According to HSE06 on r²SCAN geometries, an In atom (bonded to 5 O at 2.10 to 2.15 Å) in a-InGaZnO4 (low density, 4.75 g/cc) (undefected host, quenched structure no. 2) (remark: such values missed their lab check, which had only other elements; a learned potential made the glass) has a ¹¹⁵In NMR quadrupolar coupling parameter C_Q of 170 MHz.